- face-centered cubic gold, substitutional indium, In doping level: 12.5%: LDA lattice constant a 4.078 angstrom, mean dopant–neighbour distance over the 12 closest atoms 2.884 angstrom, atomic volume change ΔΩ/Ω0 2.484 %
- YSc5N6 [C2/m]: PBE lattice constant a 14.14 angstrom, unit-cell parameter b 3.245 angstrom, c 6.496 angstrom, density ρ 4.552 g/cm3, ⟨dNN⟩ 2.237 angstrom, conventional unit cell angle β 103.3 degrees
- C54 titanium disilicide, antimony incorporated on the silicon sublattice, doped with 6.25% antimony and biaxially strained by +2.4% in the (001) plane: PBE lattice constant a 4.919 angstrom, unit-cell parameter b 8.463 angstrom, c 8.598 angstrom, mean dopant–neighbour distance over the 10 closest atoms 2.813 angstrom, atomic volume change ΔΩ/Ω0 1.011 %
- Ga6P2As3Sb [Cm]: PBE lattice constant a 17.70 angstrom, unit-cell parameter b 4.061 angstrom, c 8.124 angstrom, density ρ 4.830 g/cm3, ⟨dNN⟩ 2.458 angstrom, conventional unit cell angle β 103.3 degrees
- zinc metasilicate [R32, #155], antimony incorporated on the silicon sublattice, on 1 of 8 sublattice sites: PBE lattice constant a 5.047 angstrom, c 13.02 angstrom, mean dopant–neighbour distance over the 6 closest atoms 2.120 angstrom, atomic volume change ΔΩ/Ω0 4.116 %
- titanium dioxide, (001)-oriented slab, thickness ≈ 9 Å: PBE lattice constant a 4.646 angstrom, ⟨dNN⟩ 1.805 angstrom, thickness t measured between outermost atomic centres 7.683 angstrom
- NiCu [P4/nmm]: PBEsol lattice constant a 2.482 angstrom, c 7.063 angstrom, density ρ 9.329 g/cm3, ⟨dNN⟩ 2.454 angstrom, closest atom–atom distance 2.425 angstrom
- GST [Cm, #8]: PBE lattice constant a 13.68 angstrom, unit-cell parameter b 6.121 angstrom, c 9.653 angstrom